Computed values

TiF4* + AlI2* -> AlFI2* + TiF3* on γ-TiAl(110) with Al termination by RPBE//rev-vdW-DF2 => activation barrier from reactants adsorbed at infinite separation 0.66 eV